First-principles data

- the gas-phase dissociative electron attachment e⁻ + BClI2 → BI2 + Cl⁻: PBE0-D3(BJ)//ωB97X-D3(BJ) (remark: not checked against measurements) 0 K thermochemical limit for the reaction 1.37 eV
- amorphous SiO2 with 4.1 OH per nm², etch step (*O)SiCl3 + HCl(g) + H2O(g) → *OH + H2O(g) + SiCl4(g) (HCl breaking the last Si-O back bond, with H2O as the proton's relay; once the site has reacted with 2 HCl), at the Si that starts bonded to O at 1.61, Cl at 2.01, Cl at 2.03 and Cl at 2.04 Å, whose 1.61 Å bond breaks, 1.45 nm² cell: HSE06-D3(BJ)//r2SCAN+rVV10 (remark: not checked against measurements; a proton is already shared or passed in the adsorbed state; one patch of a glass that a learned potential made; one site of one small amorphous model; the surface is metastable, as it has a lower form) simultaneous adsorption energy of both reactant molecules (below zero when bound) -1.09 eV
- first transition state in the aqueous cleavage of the Si-O bond of Si(OSiH3)F2-OSiH3 (a cluster model of SiO2) by OH⁻ with N(CH3)4⁺, 3 further explicit waters, etchant at 1 mol/L, its parts already together, associative path; at this point: Si-O forms and H transfer: B3LYP-D4/C-PCM Si(central)–O(leaving) bond length 1.612 Å, abs(ν$_{imag}$) 176 1/cm, silicon–oxygen separation along the forming bond 2.353 Å, ∠(incoming group···central atom–leaving group) 82 deg
- Sr-doped polar orthorhombic HfO$_2$ (Pca2₁) with Sr on 3.12% of cation sites and charge-compensating vacancies on 1.56% of O sites, uniform switching with polar-spacer interchange, (111) film, ε$_{biax}$ = +3%, one quasirandom Hf$_{31}$SrO$_{63}$ cell: r2SCAN (remark: the same calculation in r2SCAN+rVV10 missed its lab check; real films switch at far lower fields) forward-switching intrinsic E$_c$, from the steepest gradient of the energy–polarization path 7.6 MV/cm, intrinsic switching field from the maximum slope of the energy path, backward 6.9 MV/cm
- monoclinic HfZrO$_4$ [#7], Ti-for-Hf substitution, polar orthorhombic phase, Hf and Zr in alternate (001) planes, charge 0, atom: O with 1 Hf at 2.08 Å, 2 Zr at 2.09 to 2.21 Å and 1 Ti at 2.41 Å, 2.4 Å from the defect: HSE06 ΔSCF on r2SCAN geometries (remark: such values missed their lab check) ΔE$_B$(O 1s) relative to the same site in the perfect lattice -0.34 eV, O 1s core-level shift with respect to the site-averaged pristine bulk value -0.10 eV
- monoclinic ZrO$_2$, space group P21/c, doped with cadmium (9.38% of cation sites) and containing 4.69% compensating oxygen vacancies, relaxed lattice parameters and positions (zero stress), one Zr$_{29}$Cd$_3$O$_{61}$ SQS, no configurational averaging: r2SCAN+rVV10 (remark: not checked against measurements; the polar phase is strongly distorted) ΔE vs. Pca2_1 -27.5 meV per formula unit
- monoclinic HfO2 [P21/c], La on Hf's site next to interstitial H, net spin 0 μB at charge 0 and 1 μB at charge -1: DD-r2SCAN + one-dimensional multiphonon theory with HSE06 coupling (remark: one charge is never the lowest (negative U); from an extrapolated curve; such values missed their lab check badly, and real capture can be far faster) direct multiphonon-emission cross section for conduction-band electron capture at room temperature, q = 0 1.1e-14 cm²
- splitting of adsorbed SiBr$_2$Cl into adsorbed SiBrCl and one bromine adatom on the silicon-terminated (210) face of TiSi (axis lengths b < c < a): RPBE//rev-vdW-DF2 (remark: not checked against measurements) energy of reaction with all species adsorbed separately -0.06 eV
- otherwise clean Si(001)-2×1, reaction SiH2Cl* → SiHCl* + H* (decomposition of an adsorbed fragment; the group's H moves to a surface Si atom that is three or more bonds from its site, and its Si atom bonds to a surface Si atom that is two bonds from its site) at the two atoms of one dimer (Si-SiH2Cl and Si-Cl), 2.36 nm² cell: transition-state theory on rev-vdW-DF2//r2SCAN+rVV10 (remark: r2SCAN+rVV10 missed its lab check on barriers; a bare dimer is flat rather than buckled in some state; a spin crossing wasn't calculated) log10[k(400 °C)/s⁻¹] 5.6, log10[k(600 °C)/s⁻¹] 7.3, log10[k(800 °C)/s⁻¹] 8.3, log10[k(1000 °C)/s⁻¹] 9.1
- aqueous oxidation of the Si-H bond of Si(OSiH3)3-H (a cluster model of silicon's native oxide) by H2O2 with NH3, 3 additional explicit water molecules, 1 M preassociated etchant, stepwise oxidation: ωB97M-V/SMD//B3LYP-D4 (remark: this method missed its lab check) gas-phase electronic component of the free-energy barrier at 25 °C 28.8 kJ/mol, continuum solvation contribution to ΔG‡ at 25 °C -5.3 kJ/mol, vibrational zero-point term in the activation Gibbs energy at T = 25 °C 5.8 kJ/mol, ΔH‡_thermal (25 °C, excl. ZPE) -2.0 kJ/mol, entropic component of the activation free energy (−TΔS, 25 °C) 63.7 kJ/mol
- bare W(110) versus amorphous Si3N4 with 4.3 NH2 and 4.3 NH per nm², initial uptake of Mo(CO)6 after the inhibitor benzenethiol (100 Pa; a layer with a one-molecule gap in each cell wherever it stays), precursor at 10 Pa: transition-state theory on optB88-vdW//r2SCAN+rVV10 (no better than guessing on published processes) (remark: r2SCAN+rVV10 missed its lab check on sticking probabilities; first steps on ideal surfaces, not a film's selectivity; one patch of a glass that a learned potential made; the slab has a lower form; this approach missed its lab check on selectivity; uptake on W(110) may be too high) log10 of the ratio of the uptake rate on W(110) to that on Si$_3$N$_4$ at 150 °C 10.4, log10 of the ratio of the uptake rate on W(110) to that on Si$_3$N$_4$ at 250 °C 9.2, log10 of the ratio of the uptake rate on W(110) to that on Si$_3$N$_4$ at 350 °C 10.9
- clean C54-TiSi$_2$(001), C atom (bonded to H, 2 C and Co, and to Ti of the surface; C-C 1.43 Å, C-Co 2.16 Å, C-surface Ti 2.33 Å) of intact adsorbed CoCp2, at a coverage of 0.64/nm²: r2SCAN on r2SCAN+rVV10 geometries (remark: the thin slab distorts; the surface is metastable, as it has a lower form; partly dissociated, with a bond stretched by over 18%) ground-state Bader charge of C -0.22 e, final-state partial charge on C from Bader analysis, including the charge of the core hole -1.27 e, adsorbate's uptake of Bader electrons in response to core ionisation (overstates the charge transfer) 0.75
- monoclinic Hf$_{0.5}$Zr$_{0.5}$O$_2$, space group P21/c, doped with yttrium (6.25% of cation sites) and containing 1.56% compensating oxygen vacancies, lattice-matched to the polar phase's (001) plane under -2% biaxial strain, own minimum-energy orientation, cation disorder from a single Hf$_{15}$Zr$_{15}$Y$_2$O$_{63}$ SQS: r2SCAN (remark: not checked against measurements) total energy difference with respect to the Pca2_1 ferroelectric film -28.9 meV per formula unit
- bixbyite In$_2$O$_3$, Ag-for-In substitution, 1 × 10²⁰ cm⁻³ neutral defects on C2 indium sites: r2SCAN + T-matrix and Boltzmann transport (remark: this method missed its lab check; the change in the bonds probably reaches beyond the atoms calculated) drop in κ$_{lat}$ at room temperature 5.2 %, increase in inverse thermal conductivity at room temperature 4.1 m K/kW
- gas-phase abstraction reaction of SiH$_2$Cl$_2$ with CH$_3$ to give SiHCl$_2$ and CH$_4$: transition-state theory with Eckart tunneling on r2SCAN-D4//ωB97X-D3(BJ) log₁₀ of the second-order rate constant (cm³ molecule⁻¹ s⁻¹) in the infinite-pressure limit at 100 °C -14.2, log₁₀ of the second-order rate constant (cm³ molecule⁻¹ s⁻¹) in the infinite-pressure limit at 200 °C -13.8, log₁₀ of the second-order rate constant (cm³ molecule⁻¹ s⁻¹) in the infinite-pressure limit at 300 °C -13.6, log₁₀ of the second-order rate constant (cm³ molecule⁻¹ s⁻¹) in the infinite-pressure limit at 400 °C -13.3
- rutile-phase TiO$_2$ containing 1 Mg in place of Ti and 1 vacant O site per 8 formula units, epitaxial (110) film at a biaxial strain of -2%, most stable of the arrangements tested, Cm phase, in the ideal rutile frame with a ≤ b: r2SCAN+rVV10 (remark: this method missed its lab check; for one orientation of the dopants; the cell is polar, so this may be a frozen ferroelectric's response; r2SCAN+rVV10 missed a lab check of how strain shifts anatase's soft mode; undoped rutile TiO2 comes out much too soft) frequency of the a-polarised soft phonon 95 1/cm, wavenumber of the soft transverse optical phonon polarised along b 95 1/cm, ω$_{soft}$ (E ∥ c) 165 1/cm, soft-mode dielectric strength normalised to the sum over all polar phonons (E ∥ a) 0.31, fractional soft-mode contribution to ε$_{ion}$ along b 0.31, proportion of the ionic dielectric response along c arising from the soft phonon 0.20
- Ga$_2$O$_3$ (amorphous), Ga atom (bonded to 4 O and 1 H; to 5 O without the defect; 1.82 Å from the defect) at an O vacancy holding two H (charge +2; as one H on metal and a hydroxyl; the missing O was bonded to 3 Ga; nearest metals Ga at 1.8 Å, Ga at 1.9 Å, Ga at 2.4 Å, Ga at 3.1 Å and Ga at 3.5 Å): HSE06 on r2SCAN geometries (remark: such values missed their lab check; a learned potential made the glass) gallium-71 quadrupolar coupling C_Q 33.8 MHz
- tetragonal polymorph of ZrO$_2$ (P42/nmc) with 3.12% of its cation sites taken by Mg and 3.12% by W, relaxed lattice parameters and positions (zero stress), one Zr$_{30}$MgWO$_{64}$ SQS, no configurational averaging: r2SCAN+rVV10 effective CN of Mg 5.1, mean Mg bond length 2.100 Å, effective CN of Zr 6.5, mean Zr bond length 2.145 Å, effective CN of W 5.1, mean W bond length 1.879 Å
- w-Zn$_{0.67}$Mg$_{0.33}$O with 8.33% Se on the anion sublattice, zero stress, one Zn$_{32}$Mg$_{16}$O$_{44}$Se$_4$ special quasirandom structure (SQS), single-domain: LDA (remark: the same calculation in r2SCAN+rVV10 missed its lab check) piezoelectric coefficient d$_{33}$ 14.1 pm/V, piezoelectric coefficient d$_{31}$ -6.6 pm/V, piezoelectric coefficient d$_{15}$ -11.9 pm/V, thin-film piezoelectric coefficient d33,f along c, substrate-clamped 7.20 pm/V
- gas-phase dissociative electron attachment e⁻ + Ta(O)Me3 → Ta(O)Me2 + CH3⁻: PBE0-D3(BJ)//ωB97X-D3(BJ) (remark: not checked against measurements) 0 K thermochemical limit for the reaction 3.50 eV
- amorphous Si$_3$N$_4$ with 4.3×10¹⁴ cm⁻² NH$_2$ and 4.3×10¹⁴ cm⁻² NH, reaction [C5H9O2]* + MoO2Cl2 → Cl* + [C5H9O2]MoO2Cl at a full inhibitor layer of pivalic acid (bound by tBuCOOH + NH2* → C5H9O2* + NH3; 3.4 per nm²), less one molecule per cell,, 1.16 nm² supercell: r2SCAN+rVV10 (remark: not checked against measurements; from a constrained structure, not a true saddle; its edge-sharing tetrahedra may be unusually reactive; one patch of a glass that a learned potential made; the slab has a lower form) TS energy relative to separated reactants 0.41 eV, ΔE‡ (from the adsorbed state) 1.44 eV
- monoclinic InGaZnO$_4$ [#10], Mn-for-Ga substitution, cation-ordered structure, total magnetic moment 3 μB for q = +1 and 4 μB for q = 0: HSE06 generalized coordinate change ΔQ, charge states +1/0 2.98 amu^½ Å, largest shift in atomic position between the relaxed +1 and 0 charge states 0.28 Å
- O + Kr system (two neutral atoms in free space), lowest-lying state found, taken as positive with the positive pole at Kr: scalar-relativistic r2SCAN dipole moment at R = 0.15 Å 0.11 D, dipole moment at R = 0.2 Å -0.10 D, dipole moment at R = 0.25 Å -0.58 D, dipole moment at R = 0.3 Å -2.47 D, dipole moment at R = 0.35 Å -1.39 D, dipole moment at R = 0.4 Å -0.33 D
- YCu2Si2 [I4/mmm]: TASK (remark: not checked against measurements) a-axis ρ₀λ figure of merit in the constant-mean-free-path approximation 17.6 ×10⁻¹⁶ Ω m², resistivity–mean free path product for transport along c, constant-λ approximation 15.0 ×10⁻¹⁶ Ω m², (ρ₀λ)_avg, average over transport directions, constant mean free path 16.6 ×10⁻¹⁶ Ω m²
- dangling bond on twofold Si-coordinated N with H added near the Si$_4$O$_5$N$_2$/Si(001) interface, 4.5 Å deep in a-Si$_4$O$_5$N$_2$, measured from interface 2: HSE06 (remark: one site in one model) total spin magnetization in charge state 0 0.00 μ_B
- the aqueous cleavage of the Si-O bond of SiF3-OSi(NH2)3 (a cluster model of silicon oxynitride) by acid hydrolysis with H3O⁺, 3 further explicit waters, etchant at 1 mol/L, associative path: PBE0-D3(BJ)/SMD//B3LYP-D4 (remark: this method missed its lab check; no saddle was found, so a constrained structure stands in for it) ΔG$_{TS1}$ relative to the sum of the isolated reactants (Si–O bond making, T = 25 °C) 0.2 kJ/mol
- amorphous InGaO_x (In/Ga = 1/5), O atom (bonded to 3 Ga; 1.92 Å from the defect) at an O vacancy (charge +2; the missing O was bonded to 3 Ga; nearest metals Ga at 1.7 Å, Ga at 2.1 Å, Ga at 2.2 Å, Ga at 2.4 Å and Ga at 3.2 Å): r2SCAN (remark: such values missed their lab check; a learned potential made the glass) ¹⁷O QCC (C_Q) -2.71 MHz, quadrupole asymmetry parameter η 0.88
- bare W(110), HfCl4 adsorbed on a full inhibitor layer of trimethoxy(propyl)silane (bound by Si(nPr)(OMe)3 → SiC5H13O2* + CH2O* + ½ H2; 2.0 per nm²), less one molecule per cell,, 1.48 nm² cell, gas at 10 Pa: transition-state theory on rev-vdW-DF2//r2SCAN+rVV10 (remark: not checked against measurements; the reference layer relaxed to a lower form; with estimated vibrations) log10 of the equilibrium site occupancy (fraction of sites) by the intact molecule at 250 °C, neglecting reactions 0.0
- aniline adsorbed on amorphous Al2O3 with 7.2 OH per nm², coverage 0.90 × 10¹⁴ cm⁻², molecular state: ωB97M-V//r2SCAN+rVV10 (remark: not checked against measurements; one small patch, and a learned potential made the glass; the surface is metastable, as it has a lower form) adsorption energy E$_{ads}$ (negative = exothermic) -1.54 eV
- chromium atom replacing tungsten in a free-standing 2H-WS$_2$ monolayer: dielectric-dependent range-separated hybrid r2SCAN (remark: such values missed their lab check) (0/1-) CTL above the VBM 2.17 eV, (0/1-) CTL below the CBM 0.76 eV, defect level ε(0/-1) with respect to the vacuum level -4.26 eV
- CH$_3$CHCHC(ads) → CH$_2$CHCHC(ads) + H(ads) on CoSi(100) with mixed Co/Si termination: rev-vdW-DF2 (remark: not checked against measurements) energy of reaction with all species adsorbed separately 0.33 eV
- gaseous CrF⁺, quintet, cation of: chromium monofluoride: ωB97X-D3(BJ) ZPE 0.050 eV, vibrational frequency (harmonic) 801 1/cm